Simulation summary

DFT (PBE) run on MgMnCl4, sheet finished: conduction band minimum below the vacuum level = 4.4 eV